Simulation summary

crystal	symmetry	system	method	remark	result
(010) Ga5NPAs3 surface	Imm2, no. 44	film 7.6 angstroms in thickness	HISS	-	calculated smallest direct gap 1.223 eV
PdBa2O2F2	I4/mmm, no. 139	potassium-for-barium substitution, 1/10 substitution	GGA-PBEsol	-	substitution energy 3.39 eV
(010) KCN surface	Cc, no. 9	film 10.9 angstroms in thickness	GGA-PBEsol	-	ionization energy 5.95 eV
BaZnS2O8	P-3	neutral S vacancy, 36-atom cell	OFR2	-	net spin moment of the cell 6 μB; largest spin moment on one atom 1.233 μB
Ag5Pt7	C2/m, no. 12	-	r²SCAN+SOC	doubtful: it includes the strain energy of another functional's geometry	formation energy -0.03 eV per atom
PtGeTe	Pca21	(010) surface, 6.3 Å film	r²SCAN+rVV10	-	electron affinity 4.67 eV
CaGe2	P-3m1, no. 164	neutral germanium vacancy (site 3 of 4), periodic cell with 36 atoms	r²SCAN+SOC	-	density of states within about 0.4 eV of the Fermi level 0.181 states/eV per atom
Sc2Ag2Ti2Se7S	Cm	-	r²SCAN	-	volume 23.4 Å³ per atom